DFT results

Q: What does rev-vdW-DF2 give for an ordered monolayer of the phosphonic acid C2H7O3P (R-PO(OH)2 → RPO3H* + ½ H2, R = ethyl) on bare Ir(111) surface (3.93 molecules per nm², 1 per cell) (remark: not checked against measurements)?
A: The surface work function prior to functionalisation is 5.78 eV.